| compound | symmetry | case | theory | remark | result |
|---|---|---|---|---|---|
| Pd3BH | R-3c | - | r2SCAN meta-GGA | - | magnetic moment 0.00 μB/atom |
| KBaBi | Pnma | temperature: 600, bands: hse06, carriers: electrons, doping: 19 | strained cells' stresses (r2SCAN) | - | longitudinal (P-wave) modulus fed into AMSET 35 GPa |
| Al₃InO₆ | R3, no. 146 | - | HSE06 hybrid DFT | - | calculated energy gap 5.53 eV |
| cation-ordered orthorhombic TiZnN₂ | - | (120) slab | r2SCAN meta-GGA | - | surface energy σ 1.75 J/m^2 |
| Ni3WO6 | R3 | - | r2SCAN+U | - | magnetic moment 0.00 μB/atom |
| Ga₂PtIr₂TaHf₂Li₃Si | Cm, no. 8 | - | r2SCAN meta-GGA | - | formation enthalpy -0.80 eV per atom |
| PtBiSe | P2₁3, no. 198 | (110) slab | r2SCAN+rVV10 | - | vacuum work function 4.96 eV |
| PdAgO₂ | Pmmm, no. 47 | gap: HSE06 | r2SCAN, with independent particles | - | thickness for OD 3 at 193 nm 67 nm; n (film, λ = 193 nm) 1.90; film extinction coefficient at 193 nm 1.59 |
| Cu₃TaPo₄ | P4̄3m, no. 215 | temperature: 900, bands: hse06, carriers: electrons, doping: 19 | AMSET without the carriers' screening of phonons (r2SCAN's bands fitted to HSE06's, with spin-orbit coupling) | - | AMSET-predicted Seebeck coefficient α at 900 K for 10¹⁹ cm⁻³ electron doping -542 μV K⁻¹; maximum n-type power factor at 900 K (AMSET) 42.9 μW/(cm K²); maximum n-type power factor along the best axis at 900 K (AMSET) 42.9 μW/(cm K²); AMSET n-type PF_best/PF_worst at 900 K and the optimal doping for the best axis 1.0; peak n-type ZT at 900 K with an assumed lattice thermal conductivity 2.23 |
| Rh₃TbB₂ | P6/mmm, no. 191 | - | r2SCAN+rVV10 | 4f levels left out | calculated energy gap 0.00 eV |
| As₂O₂S | P1, no. 1 | (010) slab | r2SCAN+rVV10 | - | surface energy σ 0.13 J/m^2 |
| SrPb2 | Pnma | - | r2SCAN with spin-orbit coupling | - | E_inv (r2SCAN, negative for inverted bands) 0.50 eV |
| ZrPo2Te3 | Cmcm | - | r2SCAN+D4 | - | volume per atom 36.2 Å³/atom |
| InRh₂Sc | P6₃/mmc, no. 194 | (101̄1) slab | r2SCAN meta-GGA | - | vacuum work function 3.79 eV |
| YC₇ | C2/m, no. 12 | - | r2SCAN meta-GGA | - | B_0 138 GPa |
| Hf(TeO3)2 | P21/c | - | DD-RSH-CAM with spin-orbit coupling | - | calculated bandgap difference (lowest direct − fundamental, DD-RSH-CAM) 0.00 eV |
| MoIn₂N₄ | Fd3̄m, no. 227 | temperature: 300, grain: 20 | r2SCAN+rVV10 | - | κ_L,c(300 K) from DFT (r2SCAN) + phonon BTE 17.54 W m-1 K-1 |
| BeMgS₂ | Pca2₁, no. 29 | - | HSE06 hybrid DFT | - | κ_ph(300 K) along a from HSE06 Boltzmann transport calculations 15.49 W m-1 K-1; lattice thermal conductivity along the b axis at 300 K from the Boltzmann transport equation with HSE06 18.58 W m-1 K-1; κ_L along c at 300 K (HSE06, phonon BTE) 15.94 W m-1 K-1; phonon MFP at 50% of cumulative κ_L at 300 K from the HSE06 Boltzmann transport equation 128.4 nm; directionally averaged lattice thermal conductivity κ_L of the isotopically pure crystal at 300 K from the HSE06 phonon BTE 17.18 W m-1 K-1; HSE06-BTE ratio of four-phonon to total scattering for heat-conducting modes at T = 300 K 5.4 % |
| delafossite CuRhO2 | R-3m | temperature: 600, bands: hse06, carriers: holes, doping: 21 | strained cells' levels (r2SCAN, without spin-orbit coupling) | - | deformation potential E_def of the valence band 3.2 eV |
| Te₃Se₃ | R3, no. 146 | - | r2SCAN+rVV10 | - | B_0 19 GPa |
| sulvanite-type VCu₃Te₄ | - | temperature: 300 | r2SCAN meta-GGA | - | phonon thermal conductivity κ_ph in the direction where it is highest, from the Boltzmann equation with r2SCAN at 300 K 6.44 W m-1 K-1; isotopically pure average lattice thermal conductivity at 300 K (r2SCAN, BTE) 6.59 W m-1 K-1; four-phonon scattering fraction for heat-carrying modes at 300 K from the Boltzmann transport equation with r2SCAN 12.1 %; thermal-conductivity-weighted median phonon mean free path at 300 K from r2SCAN BTE calculations 100.6 nm; lattice thermal conductivity along the a axis at 300 K from the Boltzmann transport equation with r2SCAN 6.44 W m-1 K-1; b-axis lattice thermal conductivity at 300 K from the Boltzmann transport equation with r2SCAN 6.44 W m-1 K-1 |
| WTaC₂ | P6₃/mmc, no. 194 | - | r2SCAN meta-GGA | - | volume per atom 11.0 Å³/atom |
| Sc2Hg2O | Fd-3m | (110) surface | r2SCAN+rVV10 | - | surface energy σ 1.13 J/m^2 |
| GaZn₂O₂N | P3m1, no. 156 | - | HSE06 hybrid DFT | - | volume per atom 11.7 Å³/atom |